1. In$_{x}$Al$_{1-x}$P (x = 0.6875)/In$_{0.375}$Al$_{0.625}$As$_{0.125}$P$_{0.875}$ heterojunction, pseudomorphic on In$_{0.6875}$Al$_{0.3125}$P(001): HSE06 with spin–orbit coupling conduction-band edge of In$_{0.375}$Al$_{0.625}$As$_{0.125}$P$_{0.875}$ above that of In$_{0.6875}$Al$_{0.3125}$P -0.165 eV, valence-band edge of In$_{0.6875}$Al$_{0.3125}$P above that of In$_{0.375}$Al$_{0.625}$As$_{0.125}$P$_{0.875}$ 0.00144 eV, calculated bandgap of In$_{0.6875}$Al$_{0.3125}$P 2.10 eV, calculated bandgap of In$_{0.375}$Al$_{0.625}$As$_{0.125}$P$_{0.875}$ 1.94 eV